Y2Fe3Si5 [P4/mnc, tetragonal] by DFT (r2SCAN) => G 107 GPa, elastic modulus 256 GPa, Poisson's ratio ν 0.19, crystallographic density Dx 5.52 g/cm^3, B 139 GPa, AU 0.13
SrPd2Au4 [I4/mmm, tetragonal] by DFT (r2SCAN) => G 33.5 GPa, elastic modulus 91.8 GPa, Poisson's ratio ν 0.37, crystallographic density Dx 13.5 g/cm^3, B 116 GPa, AU 1.0
CaHf2P3 [P-3m1, trigonal] by DFT (r2SCAN) => G 73.7 GPa, elastic modulus 179 GPa, Poisson's ratio ν 0.22, crystallographic density Dx 6.86 g/cm^3, B 106 GPa, AU 0.57
CoRhAsO6 [P-31c, trigonal] by r2SCAN+U => G 84.8 GPa, elastic modulus 216 GPa, Poisson's ratio ν 0.27, crystallographic density Dx 6.00 g/cm^3, B 147 GPa, AU 0.58
Y2Cu5Zn5 [Pmmm, orthorhombic] by DFT (r2SCAN) => G 50.6 GPa, elastic modulus 131 GPa, Poisson's ratio ν 0.30, crystallographic density Dx 7.36 g/cm^3, B 107 GPa, AU 0.03
Y5PTe4 [I4/mmm, tetragonal] by r2SCAN+rVV10 => G 37.8 GPa, elastic modulus 95.6 GPa, Poisson's ratio ν 0.26, crystallographic density Dx 5.91 g/cm^3, B 66.6 GPa, AU 1.0
KH2PO2 [C2/c, monoclinic] by DFT (r2SCAN) => G 8.6 GPa, elastic modulus 22.5 GPa, Poisson's ratio ν 0.30, crystallographic density Dx 2.05 g/cm^3, B 16.4 GPa, AU 1.1
V6AuSi [Pm-3, cubic] by DFT (r2SCAN) => G 102 GPa, elastic modulus 263 GPa, Poisson's ratio ν 0.29, crystallographic density Dx 8.13 g/cm^3, B 205 GPa, AU 0.10
Fe3Ir5 [Cmmm] by DFT (r2SCAN) => G 140 GPa, elastic modulus 360 GPa, Poisson's ratio ν 0.28, crystallographic density Dx 17.3 g/cm^3, B 276 GPa, AU 0.59
FeNiCuGe2 [Pmma] by DFT (r2SCAN) => G 74.2 GPa, elastic modulus 189 GPa, Poisson's ratio ν 0.27, crystallographic density Dx 8.18 g/cm^3, B 139 GPa, AU 0.22
SrCoNiAs2 [I-4m2, tetragonal] by DFT (r2SCAN) => G 40.8 GPa, elastic modulus 103 GPa, Poisson's ratio ν 0.27, crystallographic density Dx 6.45 g/cm^3, B 69.9 GPa, AU 1.2
La2PtAs [Cmcm] by r2SCAN+rVV10 => G 28.0 GPa, elastic modulus 75.1 GPa, Poisson's ratio ν 0.34, crystallographic density Dx 8.37 g/cm^3, B 77.4 GPa, AU 1.3